When Re on Si's site in 4H-SiC (P63mc) (in its lowest form at each charge) is calculated with DD-r2SCAN (remark: not checked against measurements), the defect relaxation volume in charge state -1 at EF = E_VBM is 7.6 Å³, the relaxation volume in charge state -1 with the Fermi level at the conduction band minimum is 7.1 Å³, the change in formation energy per unit tensile biaxial strain in the (001) plane for charge state -1 with the Fermi level at the valence band maximum is -175 meV/% and the formation energy change per unit tensile strain under [100] uniaxial stress, q = -1, EF at the valence band maximum is -70 meV/%. When a pair made of Sc on the Hf site and Nb on the Hf site (Sc_Hf–Nb_Hf) in monoclinic hafnium oxide (P2_1/c) (energetically preferred configuration in each charge state) is calculated with HSE (remark: not checked against measurements), the defect relaxation volume in charge state +1 at EF = E_VBM is -2.8 Å³ and the relaxation volume in charge state +1 with the Fermi level at the conduction band minimum is -2.7 Å³.